Compound  Symmetry  System  lab value  Functional  Remark  Calculated bandgap [eV]
tetragonal FeNi3Al4  P4/mmm, #123  -1.2% biaxial strain in the (100) plane  -  r²SCAN  -  0.00
monoclinic In2S3 (indium(III) sulfide)  C2/m, #12  +3% biaxial strain in the (001) plane, other dimensions held  unstrained In2S3 (β, I41/amd): band gap = 2.0 eV  MGGAC  -  1.82
hexagonal HgInSe  P-6m2, #187  on the lattice of HgAlSe  -  GGA-PBEsol  -  0.00
tetragonal AuNi2Zn  I-4m2, #119  -  -  HSEsol  -  0.00
HfSnO4  Cmmm  at 9 GPa  -  WC  -  2.62
monoclinic Ti2RuSi2  C2/m, #12  -  -  HISS  -  0.00
orthorhombic Pd4Si  Cmmm, #65  -  -  optPBE-vdW  -  0.00
hexagonal Fe3GaZn2  P6/mmm, #191  -  -  BEEF-vdW  not the ground state  0.00